SrZnSi (No. 194), r2SCAN structure / PBEsol + Boltzmann transport with a constant mean free path (remark: not checked against measurements) / transverse orbital magnetoresistance Δρ/ρ (averaged over three axes, with field times mean free path at 100 T nm) 1.6 % / transverse orbital magnetoresistance Δρ/ρ (averaged over three axes, with field times mean free path at 1000 T nm) 61 % / longitudinal orbital magnetoresistance Δρ/ρ (averaged over three axes, with field times mean free path at 100 T nm) 0.068 % / longitudinal orbital magnetoresistance Δρ/ρ (averaged over three axes, with field times mean free path at 1000 T nm) 1.6 %
amorphous In-Zn-O with In:Zn = 1:1, nearest metal to an H on metal at an O vacancy holding one H (charge +1) / r²SCAN ΔSCF (remark: not checked against measurements; a learned potential made the glass; some sites include a lasting rearrangement of the glass) / scatter (1σ) of the core-level In 3d binding-energy shift (over 6 sites where that is In) 0.28 eV / scatter (1σ) of the core-level Zn 2p binding-energy shift (over 6 sites where that is Zn) 0.11 eV
electron-induced dipolar dissociation of gaseous CH2CN into CH2C⁻ and N⁺, parent molecule: cyanomethyl radical / r²SCAN-D4//ωB97X-D3(BJ) (remark: not checked against measurements) / thermochemical threshold energy at 0 K 20.72 eV
rock salt TaC (No. 225) / DFT (r2SCAN) (remark: not checked against measurements) / ballistic conductance per area (across the (001) plane) 0.942 ×10¹⁵ S/m² / ballistic conductance per area (across the (110) plane) 1.08 ×10¹⁵ S/m² / ballistic conductance per area (across the (111) plane) 1.14 ×10¹⁵ S/m² / ballistic conductance per area (mean over all planes) 1.07 ×10¹⁵ S/m²
low-density amorphous InGaZnO4 (4.75 g/cm³), O atom (bonded to 1 In and 2 Ga; 2.56 Å from the defect) at interstitial H (charge -1; as H on metal; nearest metals In at 1.9 Å, Zn at 1.9 Å, In at 2.3 Å, Ga at 3.1 Å and In at 3.3 Å) / HSE06 on r²SCAN geometries (remark: such values missed their lab check; a learned potential made the glass; usually not the lowest form at this charge; includes a lasting rearrangement of the glass) / quadrupole coupling C_Q of ¹⁷O 5.45 MHz
nitrided SiO2 on the polar faces of 4H-SiC, Si atom (bonded to 3 O at 1.61 to 1.64 Å and 1 Si at 2.57 Å; 1.3 Å from the defect's centre; 4.6 Å into the amorphous SiO2 from the interface at the Si face (0001) of 4H-SiC) at an O vacancy (charge 0; 4.6 Å into the amorphous SiO2 from the interface at the Si face (0001) of 4H-SiC) in a stack / PBEsol ΔSCF on HSE06 geometries (remark: atoms' shifts narrowly missed their lab check; one small model of the interface; the frozen core made Si's shifts 12% too large in test molecules; includes this model's interface dipole) / core-level Si 2p binding-energy shift (relative to the mean line inside the 4H-SiC without the defect) 1.88 eV / initial-state part of the Si 2p shift (relative to the mean line inside the 4H-SiC without the defect) 0.92 eV / final-state (screening) part of the Si 2p shift (relative to the mean line inside the 4H-SiC without the defect) 0.96 eV
gaseous Ga(NEtMe)3, name: tris(ethylmethylamido)gallium / ωB97X-D3(BJ) / Hirshfeld charge on the Ga atom 0.54 e / Hirshfeld charge on each ethylmethylamido ligand -0.18 e
decomposition of adsorbed Mo(H2O)N to adsorbed MoN and H2O over the Mo/N-terminated (001) surface of β-Mo2N / r²SCAN+rVV10//rev-vdW-DF2 (remark: the same calculation in rev-vdW-DF2 missed its lab check) / activation barrier from the adsorbed reactant 0.66 eV
free pair of neutral antimony and xenon atoms, lowest electronic state found / scalar-relativistic r²SCAN / highest occupied orbital energy (1.4 Å apart) -3.40 eV / highest occupied orbital energy (1.5 Å apart) -3.46 eV / highest occupied orbital energy (1.6 Å apart) -3.50 eV / highest occupied orbital energy (1.8 Å apart) -3.59 eV / highest occupied orbital energy (2 Å apart) -3.67 eV / highest occupied orbital energy (2.2 Å apart) -3.74 eV
SiC (No. 186), 4H polytype, in tension along [0001], other stresses relaxed / DFT (r2SCAN) (remark: on a k-mesh that may miss the band edges) / calculated band gap (at 12.5% tensile strain) 1.96 eV / calculated band gap (at 15% tensile strain) 1.99 eV / calculated band gap (at 16.2% tensile strain) 2.03 eV / calculated band gap (at 17.5% tensile strain) 2.09 eV
alpha-GaN, vacancy-hydrogen pair (V_Ga–H_i), in its lowest form at each charge / hybrid DFT (HSE06) (remark: the spin is unsure; not checked against measurements) / change in formation energy at a hydrostatic volume change of -1.5% (charge 0) 52 meV / change in formation energy at a hydrostatic volume change of +1.5% (charge 0) -68 meV / change in formation energy at -2% biaxial strain in the (001) plane (charge 0) 64 meV / change in formation energy at +2% biaxial strain in the (001) plane (charge 0) -182 meV / change in formation energy at -1% strain under uniaxial stress along [100] in the most favourable orientation (charge 0) 9 meV / change in formation energy at +1% strain under uniaxial stress along [100] in the most favourable orientation (charge 0) -30 meV
H2_i molecule in a-In-Ga-Zn-O at an In:Ga:Zn atomic ratio of 4:2:3, mean over sites beside voids / HISS + transition-state theory with r²SCAN prefactors (remark: a learned potential made the glass; not checked against measurements) / log10 of the lowest-barrier hop's rate per second (charge 0, H2 moves to another place, at 100 °C) -8.1 / log10 of the lowest-barrier hop's rate per second (charge 0, H2 moves to another place, at 250 °C) -2.2 / log10 of the lowest-barrier hop's rate per second (charge 0, H2 moves to another place, at 400 °C) 1.1